DFT results

- freestanding (011)-oriented ZrO2 thin film 8 cation layers thick, cut from the ferroelectric orthorhombic Pca2_1 phase, polar axis c, with 3 NH3 taken up on each face per 38 Å² cell: r²SCAN+rVV10 (remark: not checked against measurements; it may have no barrier to the lower form; only metastable) deviation of the cation interplanar spacing d_7,8 from its bulk value (planes indexed from the surface with positive polarization charge) -5.7 %
- freestanding Hf0.5Zr0.5O2 membrane with (210) faces and 8 cation layers, derived from the antipolar orthorhombic Pbca polymorph, indexed on a 10.0 × 5.2 × 5.1 Å cell, Hf and Zr in alternate planes, bare: r²SCAN+rVV10 (remark: this method missed its lab check) (d_7,8 − d_bulk)/d_bulk for cation planes numbered from the face with higher E_vac -17.8 %
- freestanding (101)-oriented HfO2 thin film 8 cation layers thick, cut from the ferroelectric orthorhombic Pca2_1 phase, polar axis c, with 4 H2O taken up on each face and 1 × (H⁺ taken off on the positive face and H⁺ added on the negative face) per 36 Å² cell: r²SCAN+rVV10 (remark: not checked against measurements) deviation of the cation interplanar spacing d_7,8 from its bulk value (planes indexed from the surface with positive polarization charge) -1.7 %
- free-standing rock-salt (Fm-3m) GaN(110) slab with 16 cation layers, bare: r²SCAN+rVV10 (remark: this method missed its lab check) interlayer relaxation between cation layers 7 and 8 relative to the bulk (numbered from the surface, averaged over both faces) 1.2 %, interlayer relaxation between cation layers 8 and 9 relative to the bulk (numbered from the surface, averaged over both faces) -1.2 %